{"compound": "reaction chd* → cyclo[CH2CHCHCHCHCH]* + H* on Mo(110) precovered with 2.3 acac per nm²", "system": "1.75 nm² cell, acac: acetylacetonate, chd: 1,3-cyclohexadiene", "method": "rev-vdW-DF2", "remark": "the layer has a lower arrangement that the search missed", "length of the breaking C-H bond in the transition state [Å]": 1.56, "magnitude of the imaginary frequency at the transition state in the rigid-slab approximation [cm-1]": 873, "net Bader charge on the adsorbate in the activated complex [e]": -1.07, "ΔZPE‡ (forward) [eV]": -0.15}
{"compound": "cyclo[CCH2CHCHCCHCHCH]* + * → cyclo[CCHCHCHCCHCHCH]* + H* over Rh(100)", "method": "rev-vdW-DF2", "length of the breaking C-H bond in the transition state [Å]": 1.55, "magnitude of the imaginary frequency at the transition state in the rigid-slab approximation [cm-1]": 774, "net Bader charge on the adsorbate in the activated complex [e]": -0.49, "ΔZPE‡ (forward) [eV]": -0.16}
{"compound": "the reaction CH2C* → CHC* + H* on Ir(100)", "method": "rev-vdW-DF2", "length of the breaking C-H bond in the transition state [Å]": 1.44, "magnitude of the imaginary frequency at the transition state in the rigid-slab approximation [cm-1]": 689, "net Bader charge on the adsorbate in the activated complex [e]": -0.39, "ΔZPE‡ (forward) [eV]": -0.13}
{"compound": "surface reaction (CH3)3CNH2_ads → CH3C(CH2)(CH3)NH2_ads + H_ads on single-crystal Pt(111)", "method": "rev-vdW-DF2", "length of the breaking C-H bond in the transition state [Å]": 1.51, "magnitude of the imaginary frequency at the transition state in the rigid-slab approximation [cm-1]": 921, "net Bader charge on the adsorbate in the activated complex [e]": 0.37, "ΔZPE‡ (forward) [eV]": -0.14}
{"compound": "reaction Ti(CH3CH(CH3)O)4* → Ti(CH3CH(CH3)O)3(CH3C(CH3)O)* + H* on Si-terminated C54-TiSi2(111) precovered with 13.2 H per nm²", "system": "1.82 nm² surface supercell", "method": "rev-vdW-DF2", "remark": "the layer has a lower arrangement that the search missed; the surface itself rearranges; the layer rearranges into a higher form than its reference, and a lower one may exist; the search may have missed a lower arrangement of the layer; may include a further rebuilding of the surface", "length of the breaking C-H bond in the transition state [Å]": 2.05, "magnitude of the imaginary frequency at the transition state in the rigid-slab approximation [cm-1]": 286, "net Bader charge on the adsorbate in the activated complex [e]": -1.03, "ΔZPE‡ (forward) [eV]": -0.24}
{"compound": "reaction Cu(dmap)2* → Cu(CH3N(CH3)CH2C(CH3)O)(dmap)* + H* on Al/Cu-terminated η2-CuAl(001) (axes b < c < a)", "system": "dmap: 1-dimethylamino-2-propoxide", "method": "rev-vdW-DF2", "remark": "it probably has a faster way to split", "length of the breaking C-H bond in the transition state [Å]": 2.09, "magnitude of the imaginary frequency at the transition state in the rigid-slab approximation [cm-1]": 373, "net Bader charge on the adsorbate in the activated complex [e]": -1.76, "ΔZPE‡ (forward) [eV]": -0.26}
{"compound": "reaction Ni(acac)2* → Ni(CH3C(O)CHC(CH2)O)(acac)* + H* on Al-terminated NiAl(100)", "system": "acac: acetylacetonate", "method": "rev-vdW-DF2", "length of the breaking C-H bond in the transition state [Å]": 1.67, "magnitude of the imaginary frequency at the transition state in the rigid-slab approximation [cm-1]": 934, "net Bader charge on the adsorbate in the activated complex [e]": -6.23, "ΔZPE‡ (forward) [eV]": -0.20}